ZrW3S5Te3 (P3m1)
functional: r2SCAN+D3(BJ)
volume: 21.2 Å³/atom

TaNb2MoS8 (P-6m2)
functional: rev-vdW-DF2
formation energy: -1.15 eV/atom